{"compound": "Ti4Co5Ni", "space_group": "P4/mmm", "method": "DFT (LDA)", "degree of spin polarisation around EF [%]": -9.81}
{"compound": "L12 PtNi3", "space_group": "Pm-3m", "system": "on the lattice of PtCu3", "method": "DFT (PBEsol)", "degree of spin polarisation around EF [%]": -75.39, "max. atomic spin moment ms [Bohr magnetons]": 0.735}
{"compound": "Ag3Fe2Pd3", "space_group": "P4mm", "system": "using the Fe2Co3Ag3 cell parameters", "method": "DFT (PBEsol)", "remark": "doubtful", "degree of spin polarisation around EF [%]": -75.41}
{"compound": "CoMoNi", "space_group": "P3m1", "method": "DFT (PBEsol)", "remark": "doubtful", "degree of spin polarisation around EF [%]": -11.33}